We ran r2SCAN on O at the coincidence interface of Ir(111) with Si-terminated 3C-SiC(111) (most stable site, one solute atom per 0.77 nm², matched at 4:3 surface cells, rotated by 30°, SiC strained by 1.9% and 1.9%) (remark: an idealized interface, with no sites tried inside the SiC) and found that its distance from the O solute to the nearest C atom is 1.45 Å, its distance from the O solute to the nearest Si atom is 1.64 Å, its Bader partial charge of the O impurity atom is -1.37 e and its atomic volume of the O solute (Voronoi) is 10.4 Å³.